Calculated properties

At the PET-OMat-S (machine-learned potential) level, tetragonal KMgSb (space group No. 129) (under biaxial strain of -3% in the (001) plane, other dimensions fixed) shows a wavenumber of the lowest-lying optical phonon at the Brillouin zone centre (negative if imaginary) of 74.48 cm^-1.

According to PBEsol, trigonal SnZnSeTe (space group No. 156) has an electron effective mass m* of 0.39 m₀.

According to PBE, orthorhombic Nb3VCN3 (space group No. 25) ([010] axis strained uniaxially by -1%) has a density of states within about 0.2 eV of the Fermi energy of 0.547 states/eV per atom, an energy relative to the unstrained structure of 1.969 meV atom⁻¹ and a uniaxial stress σ (positive in tension) of -5.934 GPa.

At the PBEsol level, Cd3ZnTe4 (space group P-43m) shows a calculated band gap of 0.75 eV.

At the PET-MAD-S 1.6 (machine-learned potential) level, HfZrC2 (space group R-3m) (+1% biaxial strain in the (0001) plane) shows an atomic volume of 13.0 Å^3/atom.

At the PBE+U level, trigonal AgHgVF6 (space group No. 163) shows a largest atomic spin magnetic moment of 1.890 μ_B.

At the r2SCAN level, trigonal BePb2S2Se (space group No. 156) (lattice parameters set to BeCd2S2Se values) shows a mean nearest-neighbour distance of 2.350 Å and a mean distance between the lead site and the 4 closest atoms of 2.654 Å.

According to r2SCAN, a sheet of GeSb2STe3 (-3% uniaxial strain in its plane, at right angles to a shortest lattice vector) has an energy relative to the unstrained structure of 4.734 meV atom⁻¹ and a uniaxial stress (tension positive) of -2.514 N/m.

According to PBE+U, monoclinic Li4TiFe3O8 (space group No. 12) has a cell length a of 10.31 Å, a lattice parameter b of 6.016 Å, a cell parameter along the c axis of 5.989 Å and a ∠(a, c) of the conventional cell of 125.4 °.

At the PBEsol level, tetragonal PbHfO2S (space group No. 123) (under 7.5 GPa pressure) shows a relative volume change of -5.268 %.

According to optB88-vdW, monoclinic Fe4CoPt2Ni (space group No. 8) (biaxial ε_∥ = -1.5%, (001) plane) has a net magnetization of 1.65 Bohr magnetons per atom.

At the vdW-DF level, trigonal Ge2Fe2O5 (space group No. 164) shows an atomic volume of 12.7 Å^3/atom.

According to PET-OMAD-S (machine-learned potential), tetragonal YGa2AlN4 (space group No. 119) has an atomic volume of 10.7 Å^3/atom.

At the HSE06 level, monoclinic MnBi2SnO6 (space group No. 8) shows a calculated band gap of 0.00 eV.

At the PBE level, a 2D form of ordered Zn0.5Hg0.5Br2 shows a wavenumber of the lowest-lying optical phonon at the Brillouin zone centre (negative if imaginary) of -122.7 cm^-1.

At the PBEsol level, monoclinic K3TaNb2O9 (space group No. 8) (remark: doubtful) shows a directional harmonic mean hole mass ⟨1/m_h*⟩⁻¹ of 1.506 m₀.